DFT results

| Compound | Space group | System | Method | Remark | Result |
|---|---|---|---|---|---|
| AlP | R-3m | (0001) surface, 6.6 Å film | revTPSS | - | E_vac − E_VBM 5.61 eV |
| Na5Cl4Br | C2/m | Li atom occupying a Na lattice site (site 3 of 3), on 1 of 15 sublattice sites | r2SCAN meta-GGA | - | substitutional energy 0.15 eV |
| InGaAsSb | P3m1 | Sn substituting for Sb, under +0.5% of biaxial strain in the (0001) plane (on the ordered crystal's own axes), 25% Sn | PBE+D3(BJ) | - | density of states N(E) averaged over approximately E_F ± 0.4 eV 0.190 states/eV per atom |
| SrH2 (strontium hydride) | Fm-3m | (111) face, film 13.5 angstroms in thickness | HSE06@PBE | - | EA 2.34 eV |
| Fe4Co | R-3m | (0001) face, film 12.3 angstroms in thickness | MEAM (force field) | - | surface formation energy 2.74 J/m^2 |
| HfSn3S8 | C2/m | sheet, 1 layer | PBE+D3(BJ) | - | cleavage energy 0.33 J/m^2 |
| Cd3HgZnSe5 | Cm | neutral Se monovacancy (site 6 of 6), supercell size: 40 atoms, reference: pure elements | PET-OMAD-S+D3(BJ) (machine-learned potential) | - | E_f 1.50 eV |
| tetragonal rutile vanadium dioxide | - | (001) face, film 6.8 angstroms in thickness | DFT-LDA | - | mean nearest-neighbor separation 1.817 angstrom; vertical distance between the film's topmost and bottommost nuclei 5.453 angstrom; shortest nearest-neighbor distance 1.753 angstrom |
| InGaN2 | R-3m | (11-20) face, film 6.3 angstroms in thickness | optB88-vdW | doubtful: it includes the strain energy of another functional's geometry | surface formation energy 1.37 J/m^2 |
| Fe2AsI | P4mm | - | PBE+D3(BJ) | - | lattice constant a 3.584 angstrom; theoretical density 6.687 g cm⁻³; mean nearest-neighbor separation 2.480 angstrom; average layer spacing d_avg 6.060 angstrom |
| AlAs (aluminum arsenide) | - | slab cut parallel to the (110) plane, film thickness ~10 Å | HSE06+D3(BJ) | - | EA 4.36 eV |
| Pt3Al | I4/mcm | neutral Pt-on-Al antisite, 32-atom simulation cell, Pt-rich chemical potentials | r2SCAN meta-GGA | - | E_f 0.97 eV |
| In2GaAlSb4 | P-42m | - | PET-OMAD-S (machine-learned potential) | - | formation energy from the elements -0.09 eV atom⁻¹ |
| Ga4AlAs5 | Cm | (010) surface, 6.0 Å film | r2SCAN meta-GGA | - | EA 4.88 eV |
| Mn3Ir | P63/mmc | (10-10) surface, 8.8 Å film | DFT (PBE) | doubtful: it includes the strain energy of another functional's geometry | surface formation energy 2.70 J/m^2 |
| IrRh3As4I4 | - | sheet | DFT-LDA | - | electron work function 4.78 eV |